Simulation summary

At the HSE06 at r²SCAN's lattice level, interstitial N in InGaZnO4 in P2/m (Ga and Zn ordered in rows, charge 0, C1 but nearly Cs symmetry, local vibrational mode: the 2nd highest of 2, an asymmetric Ga-N-In stretch) (remark: its lab check passed, but had no case like this) shows a harmonic wavenumber of 748 cm-1.

According to r²SCAN+rVV10, a free-standing Hf0.5Zr0.5O2 slab (parent phase: monoclinic P21/c, orientation: (-101), cation layers: 8) (ordered in alternate Hf and Zr planes, surface peroxide formed by adding 3 O per face to a 35 Å² cell) (remark: not checked against measurements) has a mean cation Bader charge in cation layer 1 (counted from the surface, mean of both faces) of 2.62 e, a mean cation Bader charge in cation layer 2 (counted from the surface, mean of both faces) of 2.66 e, a mean cation Bader charge in cation layer 3 (counted from the surface, mean of both faces) of 2.66 e and a mean cation Bader charge in cation layer 4 (counted from the surface, mean of both faces) of 2.66 e.

According to r²SCAN-D4//PBE0-D3(BJ), the gas-phase reaction Si(OH)(OtBu)3 + NH3 → Si(NH2)(OH)(OtBu)2 + tBuOH (remark: not checked against measurements) has a reaction enthalpy at 298 K of 54.2 kJ/mol.

According to HSE06 on r²SCAN+rVV10 geometries, a free-standing slab model of the anatase (I41/amd) TiO2 (112) surface containing 6 cation layers (H2O uptake: 1 per 29 Å² per face) (remark: the same calculation in r2SCAN+rVV10 missed its lab check) has a surface energy (mean of both faces, relative to the crystal and free H2O at 0 K) of 0.29 J/m² and an energy change from the bare film (per H2O taken up, negative if favorable) of -1.059 eV.

According to r²SCAN+rVV10//rev-vdW-DF2, the reaction chain-C6* → 2 CCC* on Si-terminated IrSi(011) (axes b < a < c) (chain-C6: a chain of bare carbon atoms) (remark: not checked against measurements) has a reaction energy (each species adsorbed separately) of 0.53 eV.

According to rev-vdW-DF2//r²SCAN+rVV10, the etch step (*Si)2(*SiH)Si(OH) + H2O(g) + H2O(g) → (*Si)2Si(OH)2 + *SiH2 + H2O(g) (H2O breaking the Si-Si dimer bond, with a second H2O as the proton's relay) on Si(100)-(2×1), with one H on each dimer atom (1.18 nm² cell) (remark: r2SCAN+rVV10 missed its lab check on barriers) has an activation barrier (from the adsorbed state) of 1.26 eV, a transition-state energy (relative to the separated reactants) of 0.43 eV and a reverse barrier (from the adsorbed products) of 1.63 eV.

According to r²SCAN on HSE06 geometries, C_B in cubic BN in F-43m, #216 (charge 0, spin 1/2, about C3v symmetry, nucleus: N with 1 C at 1.46 Å and 3 B at 1.56 to 1.60 Å, 1.46 Å from the atom with the most spin, mean of 3 alike) (remark: this charge is never the stable one) has a quadrupole coupling eQVzz/h of ¹⁴N of 2.39 MHz and a net spin on the atom (in its Voronoi cell) of 0.002 electrons.

According to HSE06 ΔSCF on r²SCAN geometries, Sn on Y's site in cubic Y2O3 in Ia-3 (charge -1, on the Y site with 6 O at 2.28 Å, atom: Y with 6 O at 2.17 to 2.39 Å, 3.6 Å from the defect) (remark: such values missed their lab check, which had only other elements) has a core-level Y 3d binding-energy shift (relative to the same site in the perfect crystal) of -0.48 eV and a core-level Y 3d binding-energy shift (relative to the mean over Y's sites in the perfect crystal) of -0.51 eV.

At the transition-state theory on ωB97M-V//r²SCAN+rVV10 level, the ligand transfer F* + Hacac → acac* + HF, which hands acac to a top Al atom (originally bonded to 2 O and 2 F) on fluorinated α-Al2O3(0001) with 10.2×10¹⁴ F/cm² (surface area of 1.37 nm² per cell) (remark: r2SCAN+rVV10 missed its lab check on barriers; the starting site has a lower form) shows a log10 of the rate constant of crossing the barrier in s⁻¹ (from the adsorbed state, 150 °C) of 4.3, a log10 of the rate constant of crossing the barrier in s⁻¹ (from the adsorbed state, 250 °C) of 5.8 and a log10 of the rate constant of crossing the barrier in s⁻¹ (from the adsorbed state, 350 °C) of 6.9.

At the LAK on r²SCAN geometries level, an O atom (neighbours Ga at 1.82 Å (which has 4 O), Zn at 1.99 Å (5 O), In at 2.08 Å (6 O); 3.38 Å from the defect) at an O vacancy (charge 0; the missing O was bonded to 1 In and 2 Ga; nearest metals Ga at 1.5 Å, In at 1.7 Å, Ga at 2.9 Å, In at 3.0 Å and Zn at 3.2 Å) in a-InGaZnO (In:Ga:Zn = 4:2:3) (remark: such values missed their lab check; a learned potential made the glass) shows a quadrupole coupling C_Q of ¹⁷O of 4.66 MHz and a field-gradient asymmetry η of 0.48.

According to DD-r²SCAN, P on Si's site next to a vacancy of O in α-quartz SiO2 in P3221 (in its lowest form at each charge) (remark: the supercell may bias an open shell's anisotropy; not checked against measurements) has a lowest principal value of the elastic dipole (positive if it expands the crystal) (charge 0) of -5.5 eV, a middle principal value of the elastic dipole (positive if it expands the crystal) (charge 0) of -1.5 eV and a highest principal value of the elastic dipole (positive if it expands the crystal) (charge 0) of 2.1 eV.

According to harmonic transition-state theory on optB88-vdW//rev-vdW-DF2, the dissociation of adsorbed IrO into adsorbed Ir and O on Ir(211) (remark: the same calculation in rev-vdW-DF2 missed its lab check on barriers; the barrier may be too low, as DFT didn't follow the whole path) has a log10 of the forward rate constant in s⁻¹ (200 °C) of 0.9, a log10 of the forward rate constant in s⁻¹ (300 °C) of 2.9, a log10 of the forward rate constant in s⁻¹ (400 °C) of 4.3 and a log10 of the backward rate constant in s⁻¹ (300 °C, per site at unit coverages) of 3.9.